First-principles data

| Formula | Symmetry | Functional | Result |
|---|---|---|---|
| Ca₂Ir₅B₄ | Fmmm | r²SCAN | principal component of the electric field gradient at the calcium site 2.67 ×10²¹ V/m²; η of the EFG at Ca 0.99; absolute value of the nuclear quadrupole coupling constant of calcium 2.64 MHz; Ca NQR frequency ν_NQR (highest line) 0.506 MHz; principal component of the electric field gradient at the boron site 0.95 ×10²¹ V/m²; η of the EFG at B 0.75 |
| YMnInS₃ | Cmcm | r²SCAN | principal component of the electric field gradient at the indium site 1.79 ×10²¹ V/m²; η of the EFG at In 0.56; absolute value of the nuclear quadrupole coupling constant of indium 33.4 MHz; In NQR frequency ν_NQR (highest line) 5.42 MHz |